DFT results

## a-B0.5Si0.5O1.62N0.09
r2SCAN with HSE06's shift results
remark: a learned potential made the glass
computed optical band gap E_g from the Tauc plot: 6.75 eV
refractive index (633 nm): 1.471

## a-B0.38Y0.34Si0.28O1.19N0.3
r2SCAN with HSE06's shift results
remark: a learned potential made the glass
computed optical band gap E_g from the Tauc plot: 4.91 eV
refractive index (633 nm): 1.803

## a-Se48Ge30Te22
r2SCAN with HSE06's shift results
remark: a learned potential made the glass; this method failed a lab check: Tauc gap, between like materials
computed optical band gap E_g from the Tauc plot: 1.22 eV

## a-SiO2-Na2O (molar ratio 85.7:14.3)
r2SCAN with HSE06's shift results
remark: a learned potential made the glass
computed optical band gap E_g from the Tauc plot: 6.37 eV
refractive index (633 nm): 1.497

## a-Ge49Te31S13Sb7
r2SCAN with HSE06's shift results
remark: a learned potential made the glass; this method failed a lab check: Tauc gap, between like materials
computed optical band gap E_g from the Tauc plot: 0.406 eV

## a-Hf0.8Si0.2O0.8N0.8
r2SCAN with HSE06's shift results
remark: a learned potential made the glass
computed optical band gap E_g from the Tauc plot: 3.30 eV
refractive index (633 nm): 2.356

## a-Ta2O5-GeO2 (molar ratio 43.9:56.1)
r2SCAN with HSE06's shift results
remark: a learned potential made the glass
computed optical band gap E_g from the Tauc plot: 4.94 eV
refractive index (633 nm): 1.926

## a-Al0.61Si0.22Y0.17O0.64N0.64
r2SCAN with HSE06's shift results
remark: a learned potential made the glass
computed optical band gap E_g from the Tauc plot: 4.49 eV
refractive index (633 nm): 1.929

## a-Zr0.83La0.17O1.77N0.09
r2SCAN with HSE06's shift results
remark: a learned potential made the glass
computed optical band gap E_g from the Tauc plot: 4.18 eV
refractive index (633 nm): 2.200

## amorphous Sb42Se58
r2SCAN with HSE06's shift results
remark: a learned potential made the glass; this method failed a lab check: Tauc gap, between like materials
computed optical band gap E_g from the Tauc plot: 1.30 eV

## a-ZrO2-PbO-TiO2 (molar ratio 50:25:25)
r2SCAN with HSE06's shift results
remark: a learned potential made the glass
computed optical band gap E_g from the Tauc plot: 4.01 eV
refractive index (633 nm): 2.270

## a-Si0.57Al0.27Y0.16O0.99N0.53
r2SCAN with HSE06's shift results
remark: a learned potential made the glass
computed optical band gap E_g from the Tauc plot: 5.01 eV
refractive index (633 nm): 1.830

## a-S54Ag23As23
r2SCAN with HSE06's shift results
remark: a learned potential made the glass; this method failed a lab check: Tauc gap, between like materials
computed optical band gap E_g from the Tauc plot: 1.72 eV

## a-SiO2-Al2O3-B2O3-CaO (molar ratio 50:16.7:11.5:21.8)
r2SCAN with HSE06's shift results
remark: a learned potential made the glass
computed optical band gap E_g from the Tauc plot: 6.74 eV
refractive index (633 nm): 1.554

## a-Ta2O5-TiO2-Nb2O5 (molar ratio 35:60.1:4.9)
r2SCAN with HSE06's shift results
remark: a learned potential made the glass
computed optical band gap E_g from the Tauc plot: 4.30 eV
refractive index (633 nm): 2.211

## amorphous Sb36As19P15Te30
r2SCAN with HSE06's shift results
remark: a learned potential made the glass; this method failed a lab check: Tauc gap, between like materials
computed optical band gap E_g from the Tauc plot: 0.463 eV

## a-Bi2O3-PbO-TeO2 (molar ratio 46:24.8:29.2)
r2SCAN with HSE06's shift results
remark: a learned potential made the glass
computed optical band gap E_g from the Tauc plot: 3.14 eV
refractive index (633 nm): 2.316

## a-HfO2-TiO2-La2O3-BaO (molar ratio 53.3:24.4:11.1:11.1)
r2SCAN with HSE06's shift results
remark: a learned potential made the glass
computed optical band gap E_g from the Tauc plot: 4.63 eV
refractive index (633 nm): 2.071

## amorphous Si49Al17B17Ca17 oxide
r2SCAN with HSE06's shift results
remark: a learned potential made the glass
computed optical band gap E_g from the Tauc plot: 6.89 eV
refractive index (633 nm): 1.555

## a-SiO2-B2O3 (molar ratio 87:13)
r2SCAN with HSE06's shift results
remark: a learned potential made the glass
computed optical band gap E_g from the Tauc plot: 8.39 eV
refractive index (633 nm): 1.465

## a-Si0.5Al0.43B0.07O1.45N0.2
r2SCAN with HSE06's shift results
remark: a learned potential made the glass
computed optical band gap E_g from the Tauc plot: 6.15 eV
refractive index (633 nm): 1.599

## a-Si0.82Al0.18O0.62N0.86
r2SCAN with HSE06's shift results
remark: a learned potential made the glass
computed optical band gap E_g from the Tauc plot: 5.21 eV
refractive index (633 nm): 1.841

## amorphous Si86Al14 oxide
r2SCAN with HSE06's shift results
remark: a learned potential made the glass
computed optical band gap E_g from the Tauc plot: 7.25 eV
refractive index (633 nm): 1.481

## a-Ga2O3-GeO2-WO3 (molar ratio 34.2:38.9:26.8)
r2SCAN with HSE06's shift results
remark: a learned potential made the glass
computed optical band gap E_g from the Tauc plot: 4.34 eV
refractive index (633 nm): 1.813